DFT results

Within MACE-MPA-0 (machine-learned potential), SnGe [P63/mmc, hexagonal] (at 4.5 GPa) is found to have an enthalpy relative to the zinc blende structure of 59.37 meV/atom.
wurtzite MnTe (at 3 GPa) was studied in r2SCAN (remark: doubtful: it includes the strain energy of another functional's geometry), where its enthalpy relative to the zinc blende structure equals -0.610 meV/atom.